Calculated properties

## HfTa3C2As2 (P3m1), (11-20) surface, 8.3 Å film
rev-vdW-DF2 results
remark: doubtful: it includes the strain energy of another functional's geometry
surface energy per unit area: 2.66 J m⁻²

## MoGeSi (P4/nmm), (100) surface, 5.1 Å film
hybrid DFT (HSE06) results
remark: doubtful: it includes the strain energy of another functional's geometry
surface energy per unit area: 2.23 J m⁻²

## Ca1 Ga3 Ru2 (Cmcm, orthorhombic), (110) facet, 12.1 Å thick film
hybrid DFT (HSE06) results
remark: doubtful: it includes the strain energy of another functional's geometry
surface energy per unit area: 1.43 J m⁻²

## Pt2Ni3Al5 (P4/mmm), (110) surface, 4.2 Å film
SevenNet-0 (machine-learned potential) results
surface energy per unit area: 1.35 J m⁻²